At the r2SCAN meta-GGA level, ordered LiTa0.5Nb0.5O2 (P-6m2, no. 187) shows a net magnetic moment of 0.00 μB per atom. According to r2SCAN meta-GGA, TlHg2GaSe4 (P-421c) has a net magnetic moment of 0.00 μB per atom.